B6O (R-3m), at 2 GPa | PBEsol+D3(BJ) | calculated Eg (direct): 1.903 eV
tetragonal SrZrAg2 (P4/mmm, tetragonal) | DFT-HSE06 | density of electronic states g(E) within roughly 0.2 eV on either side of the Fermi level: 0.932 states/eV per atom | mean carrier speed at the Fermi energy: 3.266 10⁵ m/s
triclinic Ga3Bi3Te4Se2 (P-1, triclinic) | MACE-MPA-0 (machine-learned potential) | Voigt–Reuss–Hill shear modulus: 16.00 GPa | Hill-averaged Young's modulus: 40.43 GPa | highest Γ-point phonon frequency of the simulation cell: 115.5 cm^-1 | mixing energy relative to GaBiTe2 and GaBiSe2 in the R-3m structure: 8.302 meV/atom | Poisson's ratio (Hill): 0.263 | longitudinal wave speed cL in a polycrystal: 2.705 km/s
rhombohedral SrIrF6 (R-3, rhombohedral) | SevenNet-l3i5 (machine-learned potential) | Voigt–Reuss–Hill shear modulus: 10.78 GPa | Hill-averaged Young's modulus: 24.48 GPa | c11: 25.15 GPa | c12: -4.53 GPa | c13: 9.64 GPa | c33: 29.36 GPa